rhombohedral Sc<sub>3</sub>In<sub>2</sub>AgSe<sub>8</sub> [No. 160] / DFT-HSE06 / crystal density 5.089 g cm⁻³ / average nearest-neighbor distance 2.628 angstrom / a-axis lattice constant 7.966 angstrom / unit-cell parameter c 19.67 angstrom / mean first-shell distance ⟨R⟩ for the In site 2.709 angstrom
tetragonal K<sub>5</sub>NaO<sub>2</sub>Po [No. 123] / DFT-r2SCAN / crystal density 2.647 g cm⁻³ / average nearest-neighbor distance 2.650 angstrom / a-axis lattice constant 5.325 angstrom / unit-cell parameter c 10.17 angstrom / average nearest-neighbor distance at the 2-coordinate Na site 2.171 angstrom
rhombohedral Na<sub>2</sub>AuF [No. 166] / DFT-r2SCAN / crystal density 6.782 g cm⁻³ / average nearest-neighbor distance 2.458 angstrom / a-axis lattice constant 3.128 angstrom / average nearest-neighbor distance at the 3-coordinate Na site 2.277 angstrom
rhombohedral AgCu [No. 166] / DFT-r2SCAN / crystal density 9.791 g cm⁻³ / average nearest-neighbor distance 2.712 angstrom / a-axis lattice constant 2.768 angstrom / unit-cell parameter c 13.15 angstrom / average nearest-neighbor distance at the 12-coordinate Ag site 2.740 angstrom; vs experiment: AgCu (amorphous): density 9.75 g/cm³ (metallic glass)